Computed values

r2SCAN gives a free-standing (111) slab, 3 nm thick, of molybdenum (Mo) (space group Im-3m, No. 229) (33-layer slab) an optimized spacing between layers 1 and 2, counted from the top surface of 0.721 angstrom, an optimized spacing between layers 2 and 3, counted from the top surface of 0.709 angstrom and an optimized spacing between layers 3 and 4, counted from the top surface of 1.024 angstrom.